{"compound": "CdSe", "space_group": "P3221", "system": "temperature: 600, bands: hse06, doping: 21", "method": "Boltzmann transport at a constant relaxation time (r2SCAN's bands fitted to HSE06's, with spin-orbit coupling)", "p-type PF_max (600 K, τ = 10 fs) [μW/(cm K²)]": 24.1, "maximum p-type power factor along the best axis at 600 K (τ = 10 fs) [μW/(cm K²)]": 46.1, "ratio of the maximum p-type power factor along the best axis to the worst-axis power factor at the same carrier concentration and 600 K": 3.4}
{"compound": "ZnCd4Se5", "space_group": "#160", "system": "temperature: 600, bands: hse06, doping: 21", "method": "Boltzmann transport at a constant relaxation time (r2SCAN's bands fitted to HSE06's, without spin-orbit coupling)", "p-type PF_max (600 K, τ = 10 fs) [μW/(cm K²)]": 28.0, "maximum p-type power factor along the best axis at 600 K (τ = 10 fs) [μW/(cm K²)]": 31.5, "ratio of the maximum p-type power factor along the best axis to the worst-axis power factor at the same carrier concentration and 600 K": 1.5}